With r2SCAN ΔSCF, we obtain for a Ga atom (with a share of the trapped electrons; neighbours O at 1.89, 1.90 and 1.91 Å; nearest metal Zn at 2.49 Å; 3.44 Å from the defect) at interstitial H (charge -1; as a hydroxyl; nearest metals In at 2.5 Å, Zn at 2.6 Å, In at 2.8 Å, Zn at 2.8 Å and Zn at 2.8 Å) in InGaZnO4 (amorphous, low density, 4.75 g/cm³) (remark: not checked against measurements; a learned potential made the glass; metals trap two of the electrons, and in HSE06 such forms are almost never as stable as charge +1; includes a lasting rearrangement of the glass; without the cell's charged background, about 0.2 eV higher per unit of positive charge) a Ga 2p core-level binding energy shift relative to the Ga average in the defect-free film of -1.06 eV.